## interstitial hydrogen near the interface between amorphous Al2O3 and the underlying amorphous InGa3Zn2O8, 2.6 Å deep in the amorphous Al2O3 measured from interface #1, number of bonds: 1 to O for charge +1 e, 1 to Al for charge -1 e
TASK results
remark: one site in one model; a metastable level in HSE06; the same calculation in HSE06 missed its lab check
transition level above valence band of amorphous InGa3Zn2O8 (0/-1): 1.35 eV